Calculated properties

| crystal | system | method | remark | oxygen-17 quadrupolar coupling C_Q [MHz] |
|---|---|---|---|---|
| InGaZnO4 (amorphous, quench rate = 270 K/ps) | O atom (bonded to 1 In, 1 Ga and 1 Zn; 3.12 Å from the defect) at an O vacancy (charge +2; the missing O was bonded to 1 In, 1 Ga and 1 Zn; nearest metals In at 2.6 Å, Zn at 2.7 Å, Zn at 2.8 Å, Ga at 2.9 Å and In at 3.1 Å) | LAK on r2SCAN geometries | such values missed their lab check; a learned potential made the glass; includes a lasting rearrangement of the glass | 4.67 |